When the reaction Mo(PhEt)(PhEt·H)* + H2 → Mo(PhEt·H)(H2)* + PhEt (with the co-reactant's H-H bond parted) on amorphous SiO2 with 4.1 OH per nm², carrying the product of O-H* + Mo(PhEt)2 → O-Mo(PhEt)(PhEt·H)* (1.45 nm² surface unit cell) is calculated with rev-vdW-DF2//r²SCAN+rVV10 (remark: not checked against measurements; a structure isn't fully relaxed; one patch of a glass that a learned potential made; the precursor's own reaction is doubtful; the slab has a lower form), the reaction energy (from the separated reactants to the separated products) is 2.28 eV.
We ran optB88-vdW//rev-vdW-DF2 on the reaction RuCl(CO)3* → RuCl(CO)2* + CO* on Ru(0001) (remark: this method puts whole depositions too far uphill) and found that its reaction energy (each species adsorbed separately) is 0.17 eV.
We ran RPBE//rev-vdW-DF2 on the reaction CH* → C* + H* on Si-terminated tetragonal MoSi2(112) (remark: not checked against measurements; the surface itself rearranges) and found that its reaction energy (each species adsorbed separately) is 0.94 eV.
When MoO2Br2* + SiH3* → MoO2Br* + SiH3Br* on Mo(111) is calculated with optB88-vdW//rev-vdW-DF2 (remark: this method puts whole depositions too far uphill), the reaction energy (each species adsorbed separately) is 1.40 eV.
We ran rev-vdW-DF2//r²SCAN+rVV10 on the reaction Ru(tmm)(CO)3 → Ru(tmm)(CO)2* + CO* (Ru(tmm)(CO)3 = tricarbonyl(trimethylenemethane)ruthenium) at a full inhibitor layer of ethanol (bound by EtOH → C2H5O* + ½ H2; 4.7 per nm²) on clean (111) surface of copper (1.48 nm² surface unit cell) (remark: not checked against measurements; the inhibitors move aside, over an unknown barrier) and found that its reaction energy (from the separated reactants to the adsorbed products) is 0.76 eV.
When Al(C2H5)3I(ads) → Al(C2H5)3(ads) + I(ads) on Al-terminated γ-TiAl(110) is calculated with RPBE//rev-vdW-DF2 (remark: this method puts whole depositions too far uphill), the reaction energy (each species adsorbed separately) is 0.13 eV.
When the reaction GeH4 → GeH3* + H* (with the H going to the surface's O) on amorphous HfO2 with 6.7 OH per nm² (1.19 nm² cell) is calculated with optB88-vdW//r²SCAN+rVV10 (remark: not checked against measurements; one patch of a glass that a learned potential made; other bonds change too), the reaction energy (from the separated reactants to the adsorbed products) is 0.37 eV.
When the reaction MoO(NH)Cl4* → MoO(NH)Cl3* + Cl* on Mo/N-terminated β-Mo2N(001) is calculated with r²SCAN+rVV10//rev-vdW-DF2 (remark: this method puts whole depositions too far uphill), the reaction energy (each species adsorbed separately) is -2.56 eV.
When the reaction AlH(acac)* → AlH* + acac* on Ir(111) (acac: acetylacetonate) is calculated with optB88-vdW//rev-vdW-DF2 (remark: this method puts whole depositions too far uphill), the reaction energy (each species adsorbed separately) is 1.71 eV.
We ran r²SCAN+rVV10 on the reaction [C2H3O2]* + MoCl5 → Cl* + [C2H3O2]MoCl4* at a full inhibitor layer of acetic acid (bound by AcOH → C2H3O2* + ½ H2; 7.2 per nm²) on clean (111) surface of platinum (1.67 nm² surface unit cell) (remark: not checked against measurements; a product has no bond to the surface, and might desorb) and found that its reaction energy (from the separated reactants to the adsorbed products) is -1.16 eV.
When CH3C(CH3)OH* dissociation to CH3C(CH3)O* + H* at the (0001) surface of cobalt is calculated with r²SCAN+rVV10//rev-vdW-DF2 (remark: not checked against measurements), the reaction energy (each species adsorbed separately) is -1.10 eV.
When dissociation of adsorbed P2 into 2 adsorbed P atoms on Ni/Si-terminated NiSi(111) is calculated with rev-vdW-DF2 (remark: not checked against measurements), the reaction energy (each species adsorbed separately) is -0.66 eV.
We ran RPBE//r²SCAN+rVV10 on the reaction SiHCl2* → SiHCl* + Cl* (decomposition of an adsorbed fragment; the group's Cl moves to a surface Ge atom that is three or more bonds from its site, and its Si atom bonds to a surface Ge atom that is two bonds from its site) at the two atoms of one dimer (Ge-SiHCl2 and Ge-H) on otherwise bare Si(001)-2×1 with a single-atomic-layer Ge termination (surface cell area 2.36 nm²) (remark: not checked against measurements; a state with two lone dangling bonds may have a lower, spin-polarized form) and found that its reaction energy is 0.68 eV.
When the splitting of SiH3SiH* into SiH3* and SiH* on the tetragonal WSi2(112) surface with silicon as the outermost layer is calculated with RPBE//rev-vdW-DF2 (remark: not checked against measurements), the reaction energy (each species adsorbed separately) is -0.33 eV.
We ran r²SCAN+rVV10//rev-vdW-DF2 on the CHC* + O* → C2* + OH* step on the (111) surface of Ni (remark: not checked against measurements) and found that its reaction energy (each species adsorbed separately) is 0.46 eV.
When the etch step (*Si)SiF3 → *SiF + SiF2(g) (SiF2 leaving; once the site has reacted with 2 F2; Ge in place of one of the site's Si neighbours) on silicon (100)-(2×1) with a single fluorine on each dimer atom (surface unit cell of 1.18 nm²) is calculated with rev-vdW-DF2//r²SCAN+rVV10 (remark: r2SCAN+rVV10 missed its lab check on desorption), the reaction energy (to the separated products) is 2.15 eV and the desorption energy of the gaseous product is 0.26 eV.
We ran optB88-vdW//rev-vdW-DF2 on the reaction of adsorbed SiH4 with adsorbed Cl to give adsorbed SiH3 and adsorbed HCl on Rh(111) pre-covered with 4.0 Cl atoms per nm² (1.01 nm² surface supercell) (remark: not checked against measurements; an adsorbed state may be short-lived; it may split as it lands) and found that its reaction energy (each species adsorbed separately) is -0.53 eV.
When the reaction O-H* + AlMe2(OiPr) → O-AlMe2* + iPrOH (AlMe2(OiPr) = isopropoxodimethylaluminium) at a full inhibitor layer of aniline (bound by aniline + OH* → C6H6N* + H2O; 4.5 per nm²) on a-Al2O3 slab with 7.2 surface OH per nm² (1.11 nm² surface unit cell) is calculated with rev-vdW-DF2//r²SCAN+rVV10 (remark: not checked against measurements; one patch of a glass that a learned potential made; the slab has a lower form), the reaction energy (from the separated reactants to the adsorbed products) is -0.38 eV and the reaction energy (from the separated reactants to the separated products) is -0.34 eV.
When the reaction MoOCl4 → MoOCl3* + Cl* on Cu2O(100) with 5.6 bridging OH per nm² (a model of copper's native oxide) (1.43 nm² cell) is calculated with rev-vdW-DF2//r²SCAN+rVV10 (remark: not checked against measurements), the reaction energy (from the separated reactants to the adsorbed products) is -1.55 eV.
We ran RPBE//rev-vdW-DF2 on the reaction HCl* → Cl* + H* on Al-terminated θ-CuAl2(001) precovered with 9.6 Cl per nm² (1.46 nm² surface supercell) (remark: not checked against measurements; the surface itself rearranges; an adsorbed state may be short-lived; the layer has a lower arrangement that the search missed; may include a further rebuilding of the surface) and found that its reaction energy (each species adsorbed separately) is -0.66 eV.
We ran r²SCAN+rVV10//rev-vdW-DF2 on dissociation of adsorbed SiICH2CHCH2 into adsorbed SiCH2CHCH2 and an adsorbed I atom on Si-terminated PtSi(011) (axes b < a < c) (remark: not checked against measurements) and found that its reaction energy (each species adsorbed separately) is -0.28 eV.
We ran rev-vdW-DF2//r²SCAN+rVV10 on the reaction OH* + AcOH → OAc* + H2O (AcOH = acetic acid) on a-TiO2 slab with 4.1 surface OH per nm² (1.46 nm² surface unit cell) (remark: not checked against measurements; one patch of a glass that a learned potential made) and found that its reaction energy (from the separated reactants to the adsorbed products) is -1.03 eV, its reaction energy (from the separated reactants to the separated products) is -0.63 eV and its desorption energy of the gaseous product is 0.40 eV.
When the reaction Ni(CH3NC(CH2)NCH3)(Me-amd)* → Ni(Me-amd)* + CH3NC(CH2)NCH3* on Si-terminated NiSi2(111) (Me-amd: N,N'-dimethylacetamidinate) is calculated with r²SCAN+rVV10//rev-vdW-DF2 (remark: this method puts whole depositions too far uphill), the reaction energy (each species adsorbed separately) is -1.00 eV.
We ran rev-vdW-DF2 on r²SCAN+rVV10 geometries on the reaction Si-CH3 + H2O → Si-OH + CH4 of one molecule with one Si-CH3 bond in organosilicate glass (SiCOH) with one methyl group to three Si (modelled as Si30C10O55H30) (at one 1.83 Å bond picked as typical, with the attacked Si bonded to 3 O and 1 C, and the leaving C to 3 H and 1 Si at angles of 110°, 111° and 111° to the bond) (remark: the same calculation in r2SCAN+rVV10 missed its lab check on reaction energies; the glass is a bond-switching model) and found that its reaction energy (from the free gas and the empty glass, with the by-product removed to the gas, negative if favourable) is -1.06 eV.